1. ZnLaCsTe3 [Cmcm, no. 63], (010)-oriented surface: r2SCAN+rVV10 surface energy 0.28 J m-2
2. Co7Ni3 [Amm2], interstitial N: DFT (r2SCAN) E_b of one added N atom -0.89 eV, partial atomic volume of a single added N atom 6.0 Å3, change in total cell magnetisation on addition of one nitrogen atom -1.26 μ_B
3. V2GaO5 [P-1, no. 2]: r2SCAN+U net magnetization 0.00 μB/atom
4. Cd2InBi5 [C2/m], (10-1) surface: RPBE (remark: perhaps lowered by a distortion) surface energy 0.06 J m-2
5. Ca3Cu12Sn16VO48 [Fmm2]: hybrid DFT (HSE06) V/N 11.2 Å³/atom
6. Sn3Fe2Mn [Cmmm, no. 65], interstitial F atom (F_i): DFT (r2SCAN) partial atomic volume of a single added F atom 4.4 Å3, change in total cell magnetisation on addition of one fluorine atom -0.27 μ_B
7. Dy2Au3Ga5 [Ibam]: DFT (r2SCAN) E_f -0.65 eV per atom
8. SnZn2GeN4 [Pmn2_1, no. 31]: an optimally tuned hybrid (PBE-based, with a spin-orbit correction) computed difference between the minimum direct gap and the fundamental gap with the optimally tuned hybrid functional 0.00 eV
9. Al12ZnSr7O24Se2 [R3m, no. 160], (12-32)-oriented surface: DFT (r2SCAN) surface energy 1.29 J m-2
10. chalcopyrite ZnGeSb2 [I-42d, no. 122], neutral Zn vacancy (V_Zn), Zn-rich: r2SCAN+rVV10 E_f 1.02 eV
11. Ba3GeO5 [I4/mcm]: hybrid DFT (HSE06) E_f -2.55 eV per atom
12. In2Au6Cu [P4_2/mnm, no. 136]: DFT (r2SCAN) modulus of elasticity in shear 21 GPa, elastic modulus (E) 59 GPa
13. Be3ZnTe4 [I-42m, no. 121]: r2SCAN+rVV10 E_f -0.47 eV per atom
14. Sc2Te5O13 [P-1, no. 2], (001)-oriented surface: HSE06, as a correction to r2SCAN+rVV10 HSE06 ionisation potential (IP) for the lowest-energy facet 5.84 eV, EA (HSE06) 1.72 eV
15. Pr3RuSi3 [C2/m]: DFT (r2SCAN) elongation of the equilibrium morphology 1.3, particle flatness (Wulff model) 1.26, Wulff area fraction of the main facet family 36.4 %, average surface energy γ_avg of the Wulff particle 1.03 J m-2, formation energy E_f of 5 nm NPs -0.596 eV per atom, equilibrium morphology sphericity 0.88
16. TaCu2RbSe4 [Ama2, no. 40]: DFT (r2SCAN) net magnetization 0.00 μB/atom
17. Ti4ZrN6 [Cmcm, no. 63]: DFT (PBEsol) B_0 268 GPa
18. OF2 (oxygen difluoride) [Aea2, no. 41]: r2SCAN+rVV10 B_0 9 GPa
19. Bi7Ta3O18 [C2/m], V on Bi's site: the study of a defect in HSE06 (with r2SCAN's lattice and size correction) donor ionisation energy E_C − E_D calculated with HSE06 1.13 eV, acceptor transition level of the defect above the valence band maximum (HSE06) 2.46 eV, HSE06 depth of the defect's deepest level from the nearer band edge 1.52 eV
20. In3Rh4Mn [P4/mmm, no. 123], (100)-oriented surface: DFT (r2SCAN) (remark: on the MnRh2In side of (100), O next to Mn, H to Rh) r2SCAN E_act for H2O_ads dissociation 0.62 eV, r²SCAN barrier height E_b for dissociative chemisorption of gaseous H2O 0.16 eV, transition-state (TS) energy for H2O splitting at the r2SCAN level 0.156 eV
21. Bi2CuO4 [P4/ncc]: r2SCAN+U E_f -1.24 eV per atom
22. wurtzite lithium bromide: r2SCAN+rVV10 E_f -1.72 eV per atom [measured: LiBr (NaCl type, Fm-3m): formation enthalpy = -83.9 kcal/mol (298 K)]
23. Bi2Ca2O5 [P-1, no. 2]: DFT (r2SCAN) calculated density 6.43 g/cm3, E_hull (compound itself excluded from the hull) 7 meV per atom, cohesion energy 4.71 eV per atom [measured: density = 6.468 g/cm³ (from XRD lattice parameters)]
24. YScO3 (yttrium scandate) [Ibca, no. 73]: DFT (r2SCAN) net magnetization 0.00 μB/atom